Simulation summary

crystal	case	functional	remark	result
the reaction cyclo[CH(CH2CH3)CH2CH2CH2CH2CH2]* → cyclo[C(CH2CH3)CH2CH2CH2CH2CH2]* + H* on Mo(111)	-	RPBE//rev-vdW-DF2	the reactant is unbound in this method, so this means little	ETS − EIS, with the adsorbed reactant as initial state 0.96 eV
loss of one O atom from adsorbed CH₂CHCHCH₂O to the Ru(101̄5) surface, leaving CH₂CHCHCH₂* and O*	-	r2SCAN+rVV10//rev-vdW-DF2	the same calculation in rev-vdW-DF2 missed its lab check	ETS − EIS, with the adsorbed reactant as initial state 0.91 eV
reaction Ir(cyclo[CCH2CH2CHCHCH2CH2CH])(MeCp)* → Ir(MeCp)* + cyclo[CCH2CH2CHCHCH2CH2CH]* on Ir(111) precovered with 5.0 O per nm²	1.61 nm² surface supercell	r2SCAN+rVV10//rev-vdW-DF2	the same calculation in rev-vdW-DF2 missed its lab check on clean surfaces' barriers; only an estimate, as no saddle converged	ETS − EIS, with the adsorbed reactant as initial state 2.10 eV; reverse reaction barrier with respect to separately adsorbed products 2.35 eV
transfer of one H atom from adsorbed Cp to the Rh(111) surface to leave adsorbed cyclo[CCHCHCHCH]	-	RPBE//rev-vdW-DF2	-	ETS − EIS, with the adsorbed reactant as initial state 1.19 eV